Simulation summary

1. YNiSb (#216): BEEF-vdW formation energy per atom -0.9 eV/atom
2. fluorite-type cobalt disilicide (#225): r2SCAN+rVV10 formation energy per atom -0.4 eV/atom [measured: formation enthalpy -24.6 kcal/mol (298 K)]
3. La$_{3}$Si$_{2}$ (#127): revTPSS formation energy per atom -0.7 eV/atom
4. Cs2Hg3I8 (Cm): PBE (remark: it relaxed far from the starting structure) formation energy per atom -0.7 eV/atom
5. Ruddlesden-Popper Ba$_{3}$Zr$_{2}$S$_{7}$ (#136): r2SCAN0 formation energy per atom -2.3 eV/atom
6. LiIO3 (P63): revPBE+D3 static relative permittivity 9 [measured: static permittivity 6.6 (for longitudinal-wave transducer element)]
7. spinel sodium wolframate, on the r2SCAN structure: diffusion Monte Carlo binding energy per atom relative to free atoms 5.30 eV/atom
8. brown phase BaNd$_{2}$CuO$_{5}$: PBE+D3 formation energy per atom -2.6 eV/atom